Simulation summary

GGA-PBEsol run on Si(100)-(2×1)-H phase with all dimers doubly occupied as H–Si–Si–H, band of the bend of SiH bonded to three Si (2 modes per cell) at the reacting site before the step Si-H* + SiMe3(NMe2) → Si-SiMe3* + HNMe2, cell area 1.2 nm² (remark: not checked against measurements; rough, from few k-points) finished: infrared intensity (per cell, summed over both in-plane directions) = 580 km/mol
r²SCAN+rVV10 run on Q³ α-cristobalite SiO2(101) surface (4.9 SiOH nm⁻²), band of the symmetric Si-O stretch of O bonded to two Si (mixed with the symmetric Si-C stretch of CH3 bonded to Si; rock of CH3 bonded to Si; one mode per cell) at the reacting site after the step O-H* + SiMe2(NMe2)2 → O-SiMe2(NMe2)* + HNMe2, cell area 1.6 nm² (remark: not checked against measurements; the product may have lower forms; less sure, as it couples to atoms that were held) finished: infrared intensity (per cell, field normal to the surface) = 0.0 km/mol